Simulation summary

trigonal GaPO4(0001)/trigonal AlPO4(0001) | r2SCAN+rVV10 | shortest distance across 1.75 Å
cubic Mo(110)/tetragonal BaSrTi2O6(100) [perovskite (110)] | r2SCAN+rVV10 (remark: this method failed a lab check: work of separation) | work of separation 1.89 J/m²